Calculated properties

first intermediate of V–O bond scission in VO(OH)2-OVO(OH)2 (V2O5 cluster model) by HF in water, 3 further explicit waters, etchant at 1 mol/L, a path on which the metal first binds the new group; at this point: with the bond whole and a new group other than water on the metal by ωB97M-V/SMD//B3LYP-D4 => Wiberg index of the scissile V–O bond to the leaving group 0.72, intrinsic atomic orbital partial charge on the central vanadium atom 1.49 e, IAO partial charge of the leaving oxygen atom -0.76 e, WBI(V–F, new bond) 0.66